Simulation summary

When Ag2Cs3I (P4/mmm) (+1.5% uniaxial strain along [100]) is calculated with PBEsol, the energy relative to the unstrained cell is 0.395 meV/atom and the uniaxial stress, positive in tension is 0.222 GPa.

We ran SevenNet-0 (machine-learned potential) on Zn2Cd5Se2Te5 (R3m) (+2.4% uniaxial strain along [0001]) and found that its energy relative to the unstrained cell is 2.589 meV/atom and its uniaxial stress, positive in tension is 1.081 GPa.

We ran MACE-MPA-0 (machine-learned potential) on ordered Hf0.75Ti0.25TaSi (Amm2) (+2% biaxial strain in the (001) plane) and found that its energy relative to the unstrained cell is 12.89 meV/atom and its mean in-plane stress, positive in tension is 5.899 GPa.

We ran r2SCAN on SnIn2Pd3Cu3Sb (Pm) (+0.5% biaxial strain in the (001) plane) (remark: doubtful) and found that its energy relative to the unstrained cell is 0.413 meV/atom.

When PbGeSi (P-3m1) (+2.4% biaxial strain in the (0001) plane) is calculated with PBEsol (remark: doubtful), the energy relative to the unstrained cell is 5.863 meV/atom.

We ran PBEsol+D3(BJ) on cubic perovskite rubidium calcium hydride (+2.4% biaxial strain in the (001) plane, other dimensions held) and found that its energy relative to the unstrained cell is 4.232 meV/atom and its mean in-plane stress, positive in tension is 1.544 GPa.

When Sn3SeTe2 (I4/mmm) (+1% uniaxial strain along [001]) is calculated with r2SCAN, the energy relative to the unstrained cell is 1.109 meV/atom and the uniaxial stress, positive in tension is 1.170 GPa.

When ilmenite zinc tin trioxide (+2.25% shear strain between [11-20] and [0001]) is calculated with PET-OMat-S (machine-learned potential), the energy relative to the unstrained cell is 0.348 meV/atom and the shear stress is 0.399 GPa.

We ran MACE-MPA-0 (machine-learned potential) on Co2Np (Fd-3m) (+2.25% biaxial strain in the (001) plane) and found that its energy relative to the unstrained cell is 3.186 meV/atom and its mean in-plane stress, positive in tension is 1.498 GPa.

When Ga7P4Sb3 (R3m) (+0.75% biaxial strain in the (11-20) plane) is calculated with PET-OMat-S (machine-learned potential), the energy relative to the unstrained cell is 1.036 meV/atom and the mean in-plane stress, positive in tension is 0.901 GPa.

When germanium(IV) sulfide (I-42d) (+3% uniaxial strain along [001], other dimensions held) is calculated with PBEsol, the energy relative to the unstrained cell is 2.612 meV/atom and the uniaxial stress, positive in tension is 1.179 GPa.

When Ta5VCo10 (Immm) (-1.5% biaxial strain in the (001) plane) is calculated with PET-OMat-S (machine-learned potential), the energy relative to the unstrained cell is 6.381 meV/atom and the mean in-plane stress, positive in tension is -5.356 GPa.